Computed values

Q: What does GGA-PBEsol give for disorder due to antisite defects in Al3Ta (tantalum trialuminide) (I4/mmm) (D0₂₂ structure, long-range order parameter S = 0.75, with 1 for perfect order and 0 for a random alloy)?
A: The shortest Ta–Ta distance is 2.69 Å, the shortest Ta–Al distance is 2.68 Å and the shortest Al–Al distance is 2.64 Å.